formula & symmetry & case & method & remark & result \\
\hline
lead tin sulfide Pb$_{3}$SnS$_{4}$ & Amm2 & Sn$_{\mathrm{S}}^{×}$ (next to 5 Pb), 24-atom simulation cell & TASK & - & net spin moment of the cell 2 μB; largest spin moment on one atom 0.357 μB \\
PtBr$_{2}$I$_{2}$ & Cmmm & Te$_{\mathrm{I}}$, 1-in-10 replacement & DFT-LDA & - & net spin moment of the cell 1 μB; largest spin moment on one atom 0.345 μB \\
calcium vanadium oxide Ca$_{3}$V$_{2}$O$_{8}$ & C2/m & K$_{\mathrm{Ca}}$ (site 1 of 2), 16.7% K doping & r2SCAN meta-GGA & - & net spin moment of the cell 1.001 μB; largest spin moment on one atom 0.167 μB \\
CaMn$_{2}$NAs & Cmcm & Mn$_{\mathrm{Ca}}^{×}$, 30-atom simulation cell & r²SCAN+rVV10 & - & net spin moment of the cell 5 μB; largest spin moment on one atom 4.099 μB \\
Mg2PbMnO6 & R3 & neutral O vacancy (site 2 of 2), 40-atom cell & r2SCAN meta-GGA & - & net spin moment of the cell 12 μB; largest spin moment on one atom 2.640 μB \\
geikielite (MgTiO$_{3}$) & R$\bar{3}$ & Ga$_{\mathrm{Ti}}$, 1-in-8 replacement & PBEsol+U & - & net spin moment of the cell 0.997 μB; largest spin moment on one atom 0.142 μB \\
lanthanum copper indium oxide LaCu$_{2}$InO$_{4}$ & P$\bar{3}$m1 & Cu$_{\mathrm{La}}^{×}$, 32-atom simulation cell & PBEsol+D3(BJ) & - & net spin moment of the cell 2.001 μB; largest spin moment on one atom 0.731 μB \\
double perovskite Sr$_{2}$AlTaO$_{6}$ & - & As$_{\mathrm{O}}$, 1-in-24 replacement & DFT (PBEsol) & - & net spin moment of the cell 1.001 μB; largest spin moment on one atom 0.305 μB \\
hafnium telluride HfTe$_{3}$ & P2$_{1}$/m & vanadium incorporated on the Hf sublattice, 1-in-8 replacement & r2SCAN meta-GGA & doubtful & net spin moment of the cell 0.926 μB \\
RaAlO$_{6}$I & P312 & I$_{\mathrm{i}}^{×}$, 27-atom simulation cell & r2SCAN meta-GGA & doubtful: the cell's symmetry or starting geometry may have kept it from a lower structure & net spin moment of the cell 1 μB; largest spin moment on one atom 0.504 μB \\
zinc molybdenum oxide Zn$_{3}$Mo$_{2}$O$_{9}$ & P2$_{1}$/m & Cd$_{\mathrm{Mo}}$ (site 2 of 2), 1-in-4 replacement & r2SCAN meta-GGA & - & net spin moment of the cell 4 μB; largest spin moment on one atom 0.866 μB \\
Ti$_{4}$CrCN$_{4}$ & R3m & C$_{\mathrm{i}}^{×}$, 40-atom simulation cell & r2SCAN meta-GGA & doubtful & net spin moment of the cell 9.497 μB \\